Relaxed structures from a DFT study of interstitial O near the interface of amorphous Al2O3 on amorphous InGaZn4O7

They can include metastable forms and reference structures, such as a clean host or a free molecule. Learned potentials proposed many of the starting structures, and made any amorphous part.

A periodic cell (Al52Ga11In11O156Zn44), relaxed in r2SCAN:
274
Lattice="11 0 0 0 11 0 0 0 25.5228" pbc="T T T"
Al 3.617 1.351 0.041
Zn 3.55 4.38 0.054
Zn 0.566 1.352 0.223
O 5.509 3.896 0.183
O 8.559 7.75 0.183
Al 10.681 4.583 0.352
Zn 2.254 6.951 0.366
Zn 5.079 8.627 0.401
Ga 6.639 0.494 0.519
Zn 10.513 7.893 0.473
O 6.999 9.723 0.598
In 7.556 5.811 0.692
O 3.189 8.829 0.791
Zn 8.618 2.304 1.426
O 5.998 7.202 1.445
O 2.987 5.594 1.451
O 3.947 1.891 1.691
O 10.431 1.569 1.848
O 6.875 1.363 2.12
O 7.764 3.969 2.086
O 10.855 4.478 2.14
O 0.857 7.608 2.125
In 7.754 8.448 2.144
In 5.702 3.196 2.294
Zn 4.457 6.511 2.404
Zn 1.347 5.707 2.599
O 8.649 6.577 2.555
Zn 2.363 8.9 2.635
Zn 10.714 10.909 2.811
Ga 3.06 0.97 3.048
O 9.552 9.364 2.995
O 1.677 10.694 3.039
Zn 0.343 2.801 3.193
O 4.886 4.883 3.352
Zn 10.528 7.72 3.606
O 3.79 7.911 3.632
In 8.959 4.825 3.659
O 6.97 9.582 3.681
Zn 6.352 0.612 3.848
O 2.183 2.459 3.796
O 4.427 10.98 3.77
O 5.5 2.494 4.397
Zn 5.255 8.974 4.433
O 1.95 5.492 4.468
Ga 8.665 10.025 4.644
O 10.249 3.415 4.736
In 3.424 3.873 4.694
O 10.307 0.186 4.82
Zn 5.776 5.766 4.863
O 0.966 8.431 4.903
O 9.957 6.341 5.037
Zn 2.631 7.307 5.116
Zn 1.091 10.396 5.178
O 7.589 5.012 5.3
O 7.678 0.439 5.387
Zn 4.367 0.632 5.626
O 6.412 7.404 5.584
In 0.385 4.892 5.804
O 8.972 8.672 5.859
Zn 9.509 1.555 5.994
Ga 8.187 6.877 5.954
O 2.504 0.356 6.098
O 4.675 4.664 6.105
In 6.502 3.24 6.188
O 4.995 9.776 6.185
O 1.863 3.637 6.691
In 10.815 8.095 6.686
O 3.317 7.699 6.867
Zn 6.625 10.791 6.918
O 5.445 1.478 7.015
Zn 1.595 1.688 7.053
O 8.303 2.517 7.148
Zn 3.006 9.659 7.233
Zn 5.441 8.165 7.257
O 0.575 6.27 7.474
O 0.959 9.572 7.531
O 10.816 1.487 7.67
O 8.748 6.895 7.785
Zn 4.707 5.126 7.981
O 6.282 4.03 8.208
Zn 2.347 6.912 8.299
O 6.716 9.533 8.371
Ga 2.026 3.883 8.55
O 5.623 6.742 8.545
Zn 4.312 1.275 8.576
Zn 9.84 2.886 8.604
Zn 7.176 2.391 8.786
O 3.915 10.366 8.808
Zn 0.23 10.851 8.79
Zn 7.325 5.614 8.854
O 2.646 2.195 8.978
Zn 10.213 5.8 8.969
O 3.129 5.224 9.135
In 8.34 8.538 9.229
O 0.428 4.107 9.396
O 8.821 4.461 9.374
O 9.533 10.198 9.422
O 5.862 1.423 9.849
O 2.219 7.846 9.957
Zn 5.742 10.284 10.037
O 8.726 2.017 10.134
O 7.535 7.044 10.441
O 10.317 7.171 10.39
Zn 5.567 7.263 10.397
O 1.259 0.091 10.492
In 2.971 9.699 10.55
Ga 8.781 0.262 10.731
Ga 8.463 3.657 11.122
Ga 0.971 7.295 11.125
In 2.343 1.825 11.16
Zn 3.461 5.218 11.167
O 4.818 8.831 11.194
O 7.356 10.198 11.156
Ga 5.484 2.45 11.314
O 6.643 3.898 11.303
O 3.949 0.399 11.45
Zn 0.411 4.402 11.354
O 3.848 3.326 11.51
Zn 8.853 6.865 11.841
O 9.627 4.906 11.9
O 1.679 5.794 12.038
O 4.946 6.144 11.952
O 0.593 2.643 12.113
O 9.676 0.321 12.322
Zn 0.488 10.792 12.302
O 0.768 8.701 12.367
O 2.03 9.488 12.6
Zn 6.399 5.197 12.77
O 8.374 2.637 12.914
Zn 4.698 7.841 12.956
Zn 7.519 9.694 12.974
O 5.635 1.64 13.098
Al 4.188 0.504 13.18
Ga 10.078 2.01 13.173
O 8.835 8.285 13.265
O 2.914 1.629 13.48
O 7.919 5.96 13.697
Zn 4.193 3.217 13.867
Zn 9.664 5.163 13.851
O 3.008 7.463 13.89
Al 2.001 6.04 14.031
O 6.226 8.333 14.11
Zn 10.542 8.416 14.069
O 0.262 1.007 14.199
Ga 7.049 2.369 14.154
Zn 1.464 2.673 14.171
O 2.614 4.378 14.22
O 4.15 10.07 14.22
O 6.089 3.987 14.382
O 0.228 6.495 14.353
O 10.431 3.534 14.476
O 7.045 10.688 14.595
Al 7.714 7.413 14.747
Al 2.69 9.002 14.713
O 0.962 9.478 14.926
Al 5.641 9.726 15.269
Al 0.232 10.948 15.563
O 7.757 1.853 15.789
O 4.104 2.792 15.848
O 9.166 7.757 15.85
Al 6.112 4.962 15.93
Al 7.97 0.114 16.018
O 9.583 10.389 15.992
Al 2.979 4.228 16.111
O 4.419 5.414 16.063
O 1.973 5.992 16.1
O 6.85 6.548 16.107
Al 10.699 3.691 16.189
Al 0.311 6.63 16.186
O 1.409 3.174 16.261
O 3.158 8.702 16.389
O 5.228 0.103 16.59
O 10.195 5.349 16.679
O 6.455 8.983 16.702
O 7.463 4.215 16.917
O 0.81 0.537 17.025
Al 9.76 8.917 17.013
Al 4.691 1.718 17.061
O 0.36 8.13 17.177
O 9.777 2.798 17.309
Al 3.502 6.232 17.434
Al 7.886 2.522 17.519
Al 1.558 1.95 17.584
Al 8.624 5.373 17.588
Al 6.426 7.47 17.719
Al 2.033 8.679 17.721
O 7.657 0.088 17.787
O 3.069 4.531 17.949
O 3.209 1.491 18.019
Al 6.033 10.246 18.004
O 6.03 2.432 18.074
O 5.057 6.48 18.362
O 7.779 6.607 18.531
O 2.518 7.211 18.561
O 9.446 9.443 18.682
O 2.197 10.012 18.844
O 1.018 2.905 18.961
O 5.895 8.787 19.044
O 9.165 4.588 19.14
O 8.658 1.936 19.172
Al 10.122 3.047 19.162
Al 8.885 0.159 19.258
Al 3.321 0.296 19.296
O 5.09 0.146 19.366
Al 2.48 4.114 19.544
Al 5.702 3.08 19.676
O 6.442 4.668 20.032
O 1.123 5.305 20.034
Al 5.192 5.92 20.038
O 3.925 3.062 20.149
Al 9.989 8.503 20.069
Al 8.139 5.632 20.168
O 0.715 8.383 20.173
O 10.655 0.27 20.262
Al 2.027 6.971 20.287
Al 1.159 10.123 20.425
O 9.291 7.004 20.468
O 3.568 5.565 20.603
Al 5.027 8.623 20.573
O 7.739 10.761 20.581
O 2.429 0.385 20.814
Al 6.107 0.329 20.91
O 10.487 3.046 20.986
O 3.298 8.327 20.968
O 5.944 2.071 21.12
O 5.859 7.134 21.167
Al 0.52 4.412 21.415
Al 10.736 1.434 21.686
O 9.524 9.184 21.66
O 5.295 9.949 21.679
Al 4.328 2.602 21.861
O 2.131 3.801 22.017
O 8.341 5.553 22.037
O 1.823 6.632 22.123
Al 9.015 7.301 22.199
Al 8.402 10.469 22.246
O 0.931 10.067 22.381
O 9.226 1.116 22.537
Al 3.267 5.329 22.487
Al 2.342 0.308 22.597
Al 2.957 8.058 22.741
O 3.979 1.124 22.763
O 4.707 4.073 22.818
O 1.073 1.62 22.933
O 6.82 0.325 22.99
O 10.757 4.843 22.97
O 7.616 7.949 23.006
O 4.204 6.822 23.138
Al 5.967 7.21 23.082
O 10.422 7.49 23.288
O 7.537 3.378 23.411
Al 8.934 4.59 23.355
Al 10.605 9.303 23.397
Al 5.06 10.539 23.404
O 3.247 9.836 23.495
Al 7.891 1.658 23.558
Al 0.811 6.359 23.66
Al 1.64 3.268 23.756
O 8.951 9.941 23.915
Al 6.027 4.222 24.016
O 2.276 5.087 24.085
O 5.743 8.856 24.116
O 6.529 5.883 24.219
O 1.934 7.855 24.225
Al 7.691 8.878 24.575
O 3.024 2.731 24.734
Al 2.11 9.561 25.02
O 5.042 0.404 25.093
O 0.396 3.167 25.101
O 9.066 4.732 25.139
O 0.291 9.522 25.109
O 8.012 1.468 25.283
O 0.347 6.149 25.439
O 2.171 0.32 25.505

A periodic cell (Al52Ga11In11O156Zn44, charge -2), relaxed in r2SCAN:
274
Lattice="11 0 0 0 11 0 0 0 25.5228" pbc="T T T"
Al 3.615 1.351 0.027
Zn 3.545 4.383 0.038
Zn 0.556 1.332 0.216
O 5.5 3.874 0.178
O 8.558 7.745 0.179
Al 10.676 4.568 0.336
Zn 2.232 6.967 0.387
Zn 5.071 8.616 0.397
Ga 6.64 0.488 0.52
Zn 10.509 7.886 0.462
O 7.008 9.721 0.59
In 7.555 5.801 0.688
O 3.189 8.833 0.792
Zn 8.618 2.277 1.441
O 2.981 5.59 1.434
O 5.988 7.192 1.44
O 3.946 1.868 1.682
O 10.424 1.536 1.839
O 6.876 1.344 2.125
O 7.756 3.951 2.062
O 10.85 4.454 2.12
O 0.858 7.587 2.1
In 7.747 8.437 2.134
In 5.691 3.177 2.292
Zn 4.447 6.497 2.404
O 8.634 6.555 2.537
Zn 1.343 5.682 2.585
Zn 2.353 8.892 2.656
Zn 10.739 10.877 2.834
Ga 3.05 0.942 3.038
O 9.542 9.345 2.972
O 1.678 10.684 2.953
Zn 0.337 2.766 3.171
O 4.85 4.856 3.333
In 8.947 4.794 3.636
Zn 10.511 7.694 3.576
O 3.779 7.891 3.63
O 6.955 9.567 3.664
O 2.174 2.438 3.768
O 4.417 10.965 3.772
Zn 6.331 0.608 3.867
O 5.523 2.492 4.374
O 1.945 5.466 4.44
Zn 5.265 8.923 4.45
Ga 8.642 10 4.63
O 10.225 3.37 4.695
In 3.398 3.833 4.709
O 10.279 0.15 4.811
Zn 5.737 5.72 4.849
O 0.935 8.386 4.864
O 9.956 6.288 4.991
Zn 2.607 7.284 5.112
O 7.563 4.987 5.256
O 7.668 0.412 5.387
Zn 0.976 10.321 5.36
Zn 4.33 0.559 5.639
O 6.361 7.37 5.553
In 0.379 4.827 5.758
O 8.943 8.607 5.798
Ga 8.133 6.823 5.899
Zn 9.492 1.522 6.008
O 2.477 0.292 6.098
O 4.653 4.638 6.099
In 6.484 3.198 6.205
O 5.023 9.745 6.188
O 1.867 3.597 6.634
In 10.764 7.971 6.644
O 3.277 7.696 6.855
O 5.399 1.453 6.976
Zn 6.62 10.804 6.953
Zn 1.632 1.645 7.102
O 8.29 2.497 7.149
Zn 5.447 8.172 7.288
Zn 2.988 9.629 7.277
O 0.583 6.189 7.41
O 0.868 9.539 7.406
O 10.813 1.426 7.621
O 8.714 6.806 7.696
Zn 4.689 5.134 7.976
O 6.266 4.051 8.178
Zn 2.315 6.931 8.313
O 6.773 9.5 8.365
Ga 2.028 3.87 8.507
Zn 4.342 1.24 8.616
O 5.583 6.751 8.562
Zn 9.875 2.77 8.666
Zn 10.159 5.641 8.839
O 3.935 10.319 8.809
Zn 0.247 10.789 8.772
O 2.633 2.163 8.87
Zn 7.243 2.489 8.861
Zn 7.301 5.606 8.886
O 3.084 5.244 9.079
In 8.434 8.478 9.165
O 0.407 4.037 9.342
O 8.749 4.359 9.384
O 9.537 10.188 9.4
O 5.954 1.399 9.775
O 2.193 7.927 9.936
Zn 5.848 10.298 10.042
O 10.277 7.12 10.055
O 8.807 1.972 10.202
O 1.296 0.059 10.4
O 7.539 7.046 10.397
Zn 5.581 7.299 10.419
In 3.026 9.736 10.63
Ga 8.887 0.208 10.804
Ga 0.845 7.388 11.02
In 2.244 1.843 11.124
Zn 3.457 5.208 11.136
Ga 8.416 3.606 11.194
O 4.885 8.888 11.231
O 7.413 10.222 11.224
O 4.059 0.623 11.311
Ga 5.352 2.268 11.325
O 3.78 3.328 11.289
O 6.582 3.768 11.332
Zn 0.311 4.452 11.312
Zn 8.967 6.981 11.72
O 9.527 5.002 11.879
O 1.616 5.829 11.912
O 4.939 6.149 11.937
O 0.531 2.704 12.053
O 0.138 8.51 12.186
O 9.895 0.266 12.324
Zn 0.594 10.38 12.263
O 2.463 10.106 12.733
Zn 6.363 5.12 12.756
O 8.408 2.574 12.933
Zn 4.688 7.832 12.993
Zn 7.411 9.608 13.005
Al 3.842 0.335 13.078
O 5.565 1.589 13.133
Ga 10.129 1.952 13.142
O 8.661 8.128 13.287
O 2.86 1.753 13.385
O 2.904 7.564 13.739
Al 1.956 6.095 13.78
Zn 4.204 3.116 13.918
Zn 9.572 5.236 13.851
O 7.761 5.81 13.922
Zn 10.464 8.368 14.006
Ga 7.007 2.29 14.118
Zn 1.434 2.813 14.132
O 2.639 4.489 14.18
O 6.16 8.299 14.181
O 4.24 10.145 14.311
O 0.184 1.269 14.438
O 10.467 3.697 14.423
O 6.044 3.913 14.391
O 0.28 6.501 14.392
Al 2.63 9.168 14.518
O 7.106 10.621 14.653
Al 7.669 7.394 14.773
O 0.856 9.566 14.766
Al 5.629 9.76 15.316
Al 0.241 0.004 15.571
O 7.737 1.853 15.796
O 9.099 7.847 15.846
O 4.032 2.81 15.872
Al 6.18 4.992 15.861
Al 8 0.132 16.048
Al 10.696 3.755 16.137
Al 2.984 4.311 16.081
O 4.49 5.438 16.089
O 9.62 10.46 16.081
O 2.055 5.994 16.248
Al 0.426 6.622 16.198
O 6.916 6.56 16.235
O 3.032 8.835 16.243
O 1.411 3.261 16.268
O 5.258 0.159 16.637
O 10.207 5.419 16.692
O 6.31 8.959 16.762
O 7.495 4.237 16.891
O 0.921 0.517 17.033
Al 9.789 8.94 16.998
Al 4.699 1.765 17.067
O 0.379 8.15 17.148
O 9.806 2.829 17.266
Al 1.593 1.992 17.535
Al 7.917 2.574 17.484
Al 8.601 5.456 17.546
Al 3.534 6.216 17.478
Al 2.056 8.728 17.651
O 7.658 0.026 17.811
Al 6.427 7.487 17.784
O 3.155 4.516 17.989
Al 6.018 10.253 18.025
O 3.232 1.538 18.052
O 6.056 2.461 18.083
O 5.064 6.513 18.431
O 7.784 6.629 18.611
O 2.57 7.284 18.556
O 9.478 9.425 18.695
O 2.224 10.007 18.855
O 1.038 2.909 18.952
O 8.702 1.92 19.12
Al 10.143 3.063 19.108
O 9.16 4.589 19.101
O 5.955 8.816 19.123
Al 8.889 0.141 19.233
Al 3.318 0.315 19.291
O 5.083 0.155 19.39
Al 2.493 4.095 19.539
Al 5.71 3.084 19.683
O 1.152 5.32 20.016
O 6.454 4.661 20.064
Al 5.21 5.915 20.077
Al 10.014 8.48 20.071
O 3.939 3.061 20.183
Al 8.169 5.62 20.16
O 0.737 8.385 20.196
O 10.672 0.263 20.275
Al 2.055 6.994 20.271
Al 1.176 10.125 20.413
O 9.374 6.958 20.496
O 3.584 5.573 20.632
Al 5.04 8.621 20.601
O 7.761 10.786 20.59
O 2.439 0.384 20.825
Al 6.115 0.323 20.898
O 10.486 3.065 20.959
O 3.315 8.33 20.993
O 5.963 2.064 21.132
O 5.86 7.132 21.211
Al 0.52 4.433 21.389
Al 10.74 1.454 21.66
O 9.519 9.168 21.658
O 5.314 9.955 21.698
Al 4.353 2.588 21.872
O 2.115 3.81 22.012
O 8.326 5.554 22.04
O 1.824 6.635 22.123
Al 9.024 7.296 22.204
Al 8.422 10.479 22.241
O 0.945 10.055 22.4
O 9.242 1.129 22.542
Al 3.261 5.327 22.485
Al 2.342 0.302 22.603
O 3.983 1.12 22.782
O 4.705 4.063 22.832
Al 2.958 8.051 22.751
O 1.073 1.622 22.917
O 6.838 0.319 23.012
O 10.751 4.847 22.954
O 7.625 7.932 23.024
Al 5.967 7.203 23.098
O 4.201 6.812 23.169
Al 8.934 4.587 23.343
O 10.424 7.489 23.303
O 7.538 3.372 23.412
Al 10.616 9.299 23.399
Al 5.068 10.537 23.409
O 3.26 9.824 23.501
Al 7.902 1.655 23.563
Al 1.631 3.263 23.74
Al 0.813 6.353 23.657
O 8.964 9.941 23.912
Al 6.027 4.211 24.02
O 2.265 5.08 24.081
O 5.749 8.849 24.121
O 6.524 5.872 24.233
O 1.929 7.851 24.232
Al 7.698 8.88 24.571
O 3.013 2.733 24.731
Al 2.112 9.558 25.017
O 5.044 0.398 25.096
O 0.383 3.15 25.084
O 9.063 4.73 25.126
O 0.291 9.52 25.117
O 8.016 1.465 25.288
O 0.34 6.136 25.431
O 2.169 0.324 25.457

A periodic cell (Al52Ga11In11O156Zn44, charge -2), relaxed in r2SCAN:
274
Lattice="11 0 0 0 11 0 0 0 25.5228" pbc="T T T"
Al 3.598 1.355 0.028
Zn 3.547 4.401 0.04
Zn 0.535 1.335 0.203
O 5.51 3.921 0.176
O 8.547 7.748 0.175
Al 10.639 4.583 0.333
Zn 2.222 6.969 0.375
Zn 5.046 8.617 0.377
Ga 6.612 0.47 0.515
Zn 10.493 7.902 0.491
O 6.977 9.704 0.596
In 7.487 5.777 0.672
O 3.164 8.836 0.781
Zn 8.619 2.216 1.445
O 2.97 5.598 1.431
O 5.939 7.198 1.407
O 3.959 1.845 1.683
O 10.427 1.496 1.839
O 6.867 1.298 2.13
O 7.756 3.87 2.054
O 10.832 4.446 2.117
O 0.852 7.588 2.13
In 7.743 8.408 2.133
In 5.698 3.142 2.301
Zn 4.446 6.476 2.411
O 8.475 6.475 2.5
Zn 1.333 5.677 2.577
Zn 2.385 8.868 2.662
Zn 10.762 10.841 2.847
O 9.565 9.294 2.99
O 1.701 10.655 2.963
Ga 3.071 0.915 3.053
Zn 0.352 2.74 3.15
O 4.869 4.83 3.327
In 8.941 4.752 3.596
Zn 10.591 7.72 3.68
O 3.791 7.866 3.654
O 6.992 9.527 3.693
O 2.188 2.421 3.757
O 4.445 10.924 3.766
Zn 6.367 0.551 3.867
O 5.498 2.45 4.397
O 1.972 5.442 4.416
Zn 5.286 8.892 4.461
O 10.233 3.315 4.681
In 3.421 3.812 4.716
Ga 8.689 9.956 4.662
O 10.319 0.116 4.822
Zn 5.77 5.698 4.84
O 9.942 6.235 4.907
O 0.971 8.345 4.971
O 7.575 4.924 5.239
Zn 2.636 7.241 5.155
O 7.707 0.381 5.393
Zn 1.012 10.293 5.399
O 6.419 7.342 5.547
Zn 4.4 0.564 5.628
In 0.394 4.789 5.699
O 9.04 8.57 5.837
Ga 8.198 6.783 5.858
Zn 9.525 1.53 5.984
O 2.542 0.29 6.08
O 4.673 4.645 6.103
In 6.51 3.18 6.204
O 5.069 9.72 6.202
O 1.907 3.573 6.609
In 10.828 7.962 6.822
O 3.35 7.668 6.889
O 5.461 1.423 6.999
Zn 6.673 10.772 6.974
Zn 1.679 1.634 7.077
O 8.318 2.472 7.164
Zn 3.091 9.623 7.244
O 0.668 6.108 7.319
Zn 5.55 8.133 7.298
O 0.956 9.575 7.43
O 10.854 1.458 7.596
O 8.688 6.723 7.663
Zn 4.723 5.132 7.989
O 6.28 4.015 8.174
Zn 2.357 6.927 8.337
O 6.854 9.452 8.379
Ga 2.041 3.881 8.478
Zn 4.369 1.257 8.617
Zn 9.881 2.778 8.648
O 5.685 6.72 8.612
Zn 0.244 10.826 8.736
Zn 7.348 5.588 8.814
Zn 10.208 5.614 8.805
O 4.013 10.327 8.796
O 2.66 2.176 8.878
Zn 7.246 2.462 8.867
O 3.114 5.23 9.084
In 8.57 8.441 9.165
O 0.436 4.031 9.355
O 8.785 4.397 9.372
O 9.517 10.265 9.357
O 10.541 7.359 9.494
O 5.948 1.406 9.815
O 2.277 7.875 10.003
Zn 5.899 10.275 10.027
O 8.813 2.024 10.209
O 1.313 0.042 10.356
O 7.684 7.154 10.531
Zn 5.7 7.301 10.461
In 3.076 9.724 10.573
Ga 8.864 0.25 10.768
Ga 0.783 7.362 10.907
In 2.234 1.857 11.092
Ga 8.44 3.692 11.184
Zn 3.425 5.25 11.168
O 4.928 8.894 11.217
O 4.02 0.618 11.345
Ga 5.367 2.314 11.343
O 6.603 3.828 11.318
Zn 0.33 4.451 11.348
O 7.405 10.303 11.277
O 3.769 3.351 11.362
O 9.563 5.098 11.835
O 1.577 5.872 11.925
O 4.943 6.177 11.94
O 0.499 2.675 12.04
O 10.77 8.382 11.991
Zn 8.752 7.184 12.114
Zn 0.539 10.26 12.064
O 9.908 0.227 12.278
O 2.375 9.976 12.652
Zn 6.347 5.141 12.778
O 8.43 2.626 12.935
Al 3.645 0.257 13.05
Zn 4.676 7.859 12.976
O 5.559 1.734 13.145
Ga 10.103 1.895 13.095
Zn 7.4 9.769 13.07
O 2.739 1.692 13.388
O 7.836 6.088 13.709
O 8.702 8.45 13.732
Zn 9.575 5.26 13.815
O 2.912 7.553 13.775
Zn 4.16 3.077 13.855
Al 1.952 6.092 13.916
Zn 10.598 8.46 13.936
Ga 7.024 2.345 14.142
Zn 1.358 2.792 14.127
O 6.129 8.444 14.145
O 2.617 4.441 14.152
O 4.135 10.189 14.345
O 10.515 3.795 14.428
O 6.131 4.014 14.412
O 0.23 6.608 14.391
O 10.985 1.306 14.547
Al 2.634 9.124 14.588
O 7.011 10.825 14.658
O 0.895 9.616 14.768
Al 7.584 7.495 14.882
Al 5.595 9.866 15.309
Al 0.137 10.973 15.6
O 7.759 1.93 15.831
O 4.047 2.793 15.815
Al 6.094 4.987 15.925
O 9.513 10.294 16.024
Al 7.973 0.186 16.072
Al 10.709 3.746 16.146
Al 2.954 4.25 16.062
O 4.399 5.376 16.094
O 2.025 6.011 16.096
O 6.599 6.645 16.111
Al 0.395 6.647 16.198
O 1.409 3.191 16.255
O 8.939 7.467 16.299
O 3.04 8.775 16.295
O 5.206 0.176 16.661
O 6.433 9.06 16.713
O 10.337 5.375 16.764
O 7.563 4.404 16.851
O 0.796 0.475 17.08
Al 4.67 1.796 17.064
O 0.342 8.198 17.109
Al 9.683 8.86 17.073
O 9.812 2.832 17.28
Al 3.452 6.222 17.427
Al 7.934 2.724 17.478
Al 8.675 5.704 17.461
Al 1.512 1.949 17.555
Al 6.322 7.534 17.724
Al 2.011 8.745 17.675
O 7.647 0.105 17.833
O 3.18 1.539 18.02
O 6.025 2.579 18.032
O 3.039 4.534 17.951
Al 6.021 10.315 18.028
O 4.969 6.54 18.389
O 2.457 7.251 18.526
O 7.652 6.674 18.58
O 9.438 9.483 18.718
O 2.23 10.023 18.865
O 1.001 2.911 18.959
O 5.801 8.855 19.041
O 8.652 2.018 19.146
Al 10.108 3.15 19.115
O 9.151 4.692 19.056
Al 8.869 0.228 19.245
Al 3.315 0.349 19.295
O 5.09 0.246 19.386
Al 2.433 4.099 19.515
Al 5.681 3.119 19.669
O 6.403 4.703 20.047
O 1.105 5.322 20.024
Al 5.16 5.956 20.039
Al 8.104 5.67 20.102
Al 9.972 8.55 20.093
O 3.897 3.082 20.153
O 0.695 8.414 20.18
O 10.648 0.302 20.277
Al 2.004 6.993 20.263
Al 1.159 10.15 20.416
O 9.267 7.045 20.456
O 3.542 5.598 20.616
Al 4.973 8.657 20.574
O 7.737 10.82 20.589
O 2.417 0.415 20.82
Al 6.1 0.376 20.923
O 10.452 3.104 20.968
O 3.256 8.35 20.974
O 5.929 2.119 21.131
O 5.816 7.18 21.171
Al 0.5 4.45 21.412
Al 10.709 1.49 21.662
O 9.509 9.217 21.682
O 5.268 9.987 21.668
Al 4.302 2.621 21.855
O 2.099 3.82 22.021
O 8.322 5.568 22.005
O 1.784 6.645 22.118
Al 8.988 7.305 22.188
Al 8.394 10.508 22.247
O 0.926 10.07 22.395
O 9.214 1.156 22.547
Al 3.233 5.35 22.477
Al 2.314 0.326 22.602
Al 2.915 8.072 22.737
O 3.952 1.149 22.773
O 4.668 4.088 22.822
O 1.044 1.643 22.921
O 6.798 0.353 22.976
O 10.731 4.864 22.97
O 7.597 7.954 23.005
O 4.169 6.842 23.143
Al 5.935 7.235 23.066
Al 8.904 4.61 23.328
O 10.392 7.502 23.284
O 7.509 3.396 23.399
Al 10.579 9.316 23.393
Al 5.033 10.549 23.394
O 3.233 9.84 23.49
Al 7.865 1.681 23.558
Al 0.78 6.372 23.662
Al 1.616 3.283 23.756
O 8.923 9.966 23.921
Al 6 4.236 23.997
O 2.247 5.101 24.084
O 5.723 8.874 24.098
O 6.496 5.897 24.191
O 1.899 7.864 24.225
Al 7.679 8.877 24.572
O 2.998 2.75 24.75
Al 2.085 9.567 25.012
O 5.022 0.405 25.079
O 0.361 3.164 25.091
O 9.031 4.747 25.113
O 0.263 9.532 25.112
O 7.971 1.465 25.278
O 2.151 0.333 25.445
O 0.316 6.153 25.44
